Formula, Case, Method, Remark, Result
As substituted for one Ta atom 3.3 Å beneath the N-terminated (10-11) surface of ε-TaN, -, r²SCAN+rVV10 on rescaled rev-vdW-DF2 geometries, the same calculation in rev-vdW-DF2 missed its lab check on pure metals, "substitution energy (As taken from gaseous AsH3 minus 3/2 H2, Ta returned to solid Ta) 4.15 eV"
(100) face of molybdenum with one rhodium atom incorporated substitutionally in its first atomic layer, -, r²SCAN+rVV10 on rescaled rev-vdW-DF2 geometries, the same calculation in rev-vdW-DF2 missed its lab check on pure metals, "substitution energy (Rh taken from solid Rh, Mo returned to solid Mo) -1.05 eV; segregation energy (from the like site 4.6 Å deep, negative if this site is favored) -1.45 eV"
Pd substituted for one Ti atom 4.2 Å below the TiN(100) surface, -, rev-vdW-DF2, this method missed its lab check on pure metals, "substitution energy (Pd taken from solid Pd, Ti returned to solid Ti) 6.30 eV"
(10-10) face of ruthenium with one zirconium atom incorporated substitutionally in its first atomic layer, -, RPBE on rescaled rev-vdW-DF2 geometries, the same calculation in rev-vdW-DF2 missed its lab check on pure metals, "substitution energy (Zr taken from solid Zr, Ru returned to solid Ru) -1.67 eV; segregation energy (from the like site 4.6 Å deep, negative if this site is favored) -1.28 eV"
Rh substituting for one Zr atom at a depth of 4.6 Å in Si-terminated ZrSi2(021), unit-cell axes c < a < b, rev-vdW-DF2, this method missed its lab check on pure metals, "substitution energy (Rh taken from solid Rh, Zr returned to solid Zr) 2.45 eV"
Pd in place of one Si atom 2.6 Å below the Si-terminated MnP-type RhSi(011) surface, axes b < a < c, BEEF-vdW on rescaled rev-vdW-DF2 geometries, the same calculation in rev-vdW-DF2 missed its lab check on pure metals, "substitution energy (Pd taken from solid Pd, Si returned to solid Si) 2.74 eV; segregation energy (from the like site 4.2 Å deep, negative if this site is favored) -0.16 eV"
Mg on one Si site 5.1 Å below the Si-terminated C49-TiSi2(021) surface, axes a < c < b, RPBE on rescaled rev-vdW-DF2 geometries, the same calculation in rev-vdW-DF2 missed its lab check on pure metals; the real surface would probably be partly covered by its own adatoms, "substitution energy (Mg taken from solid Mg, Si returned to solid Si) 1.14 eV"
Zr in place of one Al atom in the top plane of the Al(111) surface, -, BEEF-vdW on rescaled rev-vdW-DF2 geometries, the same calculation in rev-vdW-DF2 missed its lab check on pure metals, "substitution energy (Zr taken from solid Zr, Al returned to solid Al) -0.88 eV; segregation energy (from the like site 4.7 Å deep, negative if this site is favored) 0.44 eV"
Ga substituting for one Co atom at a depth of 3.8 Å in Co/Si-terminated CoSi2(110), -, r²SCAN+rVV10 on rescaled rev-vdW-DF2 geometries, the same calculation in rev-vdW-DF2 missed its lab check on pure metals, "substitution energy (Ga taken from gaseous GaH3 minus 3/2 H2, Co returned to ferromagnetic solid Co) 0.67 eV"
substitutional Cu impurity at a lattice site 4.5 Å beneath the (0001) surface of Ti, -, rev-vdW-DF2, "this method missed its lab check on pure metals; magnetic, but relaxed without spin", "substitution energy (Cu taken from solid Cu, Ti returned to solid Ti) 0.02 eV"
"hexagonal MoSi2(10-11), Si-terminated, with one Si at 0.6 Å depth replaced by Sb", -, rev-vdW-DF2, this method missed its lab check on pure metals, "substitution energy (Sb taken from gaseous SbH3 minus 3/2 H2, Si returned to solid Si) -1.85 eV; segregation energy (from the like site 4.5 Å deep, negative if this site is favored) -2.48 eV"